{"compound": "Pt3Cd3Al2", "space_group": "Pmm2, orthorhombic", "method": "DFT-PBEsol", "density [g/cm³]": 12.37, "mean distance to the nearest neighbour [Å]": 2.764, "lattice constant a [Å]": 4.432, "lattice constant b [Å]": 5.726, "lattice constant c [Å]": 5.164, "mean distance from the Al site to its first shell of neighbours [Å]": 2.782}
{"compound": "HfMoPb2S4", "space_group": "P-6m2, hexagonal", "system": "+4.5% uniaxial deformation along [1-100], cell otherwise fixed", "method": "rev-vdW-DF2", "mean distance to the nearest neighbour [Å]": 2.584, "shortest distance from Hf to its first shell of neighbours [Å]": 2.545, "longest distance from Hf to its first shell of neighbours [Å]": 2.565}
{"compound": "CdHgSTe", "space_group": "P3m1", "system": "+2.4% uniaxial strain along [0001]", "method": "AM05", "energy relative to the unstrained cell [meV/atom]": 3.241, "uniaxial stress, positive in tension [GPa]": 1.558}
{"compound": "Na3CrF6", "space_group": "P21/c, monoclinic", "method": "DFT-r2SCAN", "net magnetic moment [μB per atom]": 0.30}